First-principles data

An In atom (bonded to 6 O at 2.07 to 2.57 Å) in amorphous In-Zn oxide (In:Zn = 2:1) (defect-free, quenched sample 4) was studied in r2SCAN (remark: such values missed their lab check, which had only other elements; a learned potential made the glass; the sign means little, as η is near 1), where its quadrupole coupling C_Q of ¹¹⁵In equals 172 MHz and its field-gradient asymmetry η equals 0.94.
Within HSE06 on r2SCAN geometries, an In atom (bonded to 6 O; 3.77 Å from the defect) at an O vacancy with one H 2.3 Å away (charge -1; as H on metal; the missing O was bonded to 3 In; the metals nearest to the vacant site are In at 1.3 Å, In at 2.0 Å, In at 2.5 Å, In at 3.7 Å and In at 3.8 Å) in amorphous In-Ga-O with In:Ga = 3:1 (remark: such values missed their lab check, which had only other elements; a learned potential made the glass; the structure isn't a minimum in HSE06; it may ionize in a larger cell; metals trap two of the electrons, and in HSE06 such forms are almost never as stable as charge +1) is found to have a quadrupole coupling C_Q of ¹¹⁵In of -267 MHz.
Within LAK on r2SCAN geometries, an In atom (bonded to 5 O and 1 H; to 5 O without the defect; 2.15 Å from the defect) at an O vacancy with one H 2.0 Å away (charge -1; as H on metal; the missing O was bonded to 1 In and 3 Zn; the metals nearest to the vacant site are In at 1.6 Å, Zn at 1.9 Å, Zn at 2.1 Å, Zn at 2.6 Å and Zn at 3.3 Å) in amorphous In-Zn-O with In:Zn = 1:1 (remark: such values missed their lab check, which had only other elements; a learned potential made the glass; it may ionize in a larger cell; metals trap two of the electrons, and in HSE06 such forms are almost never as stable as charge +1) is found to have a quadrupole coupling C_Q of ¹¹⁵In of -160 MHz.
An In atom (neighbours O at 2.03, 2.05, 2.07 and 2.12 Å; nearest metal In at 3.11 Å; 2.44 Å from the defect) at an O vacancy (charge +2; the missing O was bonded to 2 In and 1 Zn; nearest metals Zn at 2.1 Å, In at 2.4 Å, In at 2.8 Å, Zn at 3.1 Å and Zn at 3.1 Å) in amorphous In-Ga-Zn-O (In:Ga:Zn = 2:1:3) was studied in HSE06 on r2SCAN geometries (remark: such values missed their lab check, which had only other elements; a learned potential made the glass; includes a lasting rearrangement of the glass), where its quadrupole coupling C_Q of ¹¹⁵In equals -306 MHz and its field-gradient asymmetry η equals 0.39.